Calculated properties

AlGeLa (P6₃/mmc, #194), silicon substituting for aluminum, substituted fraction x = 1/12
functional: HSE06 hybrid DFT
remark: doubtful: it includes the strain energy of another functional's geometry
ΔE_sub: 0.6 eV